{"formula": "α-cristobalite SiO₂(101) slab bearing 4.9 single silanols (≡Si-OH) per square nanometer of surface", "case": "band of the bend of OH bonded to Si (2 modes per cell) at the reacting site after the step Hf-O-H* + GaMe3 → Hf-O-GaMe2* + CH4 (earlier: HfCl4 binds at O-H and loses Cl as HCl, then H2O replaces the grafted group's Cl with OH, releasing HCl (three times)), 1.6 nm² cell", "xc": "GGA-PBEsol", "remark": "such values missed their lab check in r2SCAN+rVV10; the product may have lower forms", "intensity-weighted band center in the harmonic approximation [1/cm]": 1053}
{"formula": "Si(100)-(2×1) with 0.5 ML NH₂ and 0.5 ML H (one of each on every dimer, NH₂ all on one side of the row)", "case": "band of the Hf-N stretch of NH bonded to Hf and Si (one mode per cell) at the reacting site after the step N-H* + HfCl4 → N-HfCl3* + HCl, 1.2 nm² cell", "xc": "rev-vdW-DF2", "remark": "the product may have lower forms", "harmonic normal-mode frequency [1/cm]": 576}